{"formula": "V2AlC MAX phase", "sg": "P63/mmc", "case": "Mn substituting for V, 1 in 16", "xc": "OFR2", "remark": "doubtful: it includes the strain energy of another functional's geometry", "substitution energy E_sub [eV]": 1.03}
{"formula": "CuRh2W", "case": "slab model of the (100) surface, about 8 Å thick ({110} on the underlying tetragonal axes), with Co for the outermost Cu", "xc": "GGA-PBEsol", "total magnetic moment per atom [Bohr magnetons per atom]": 0.18}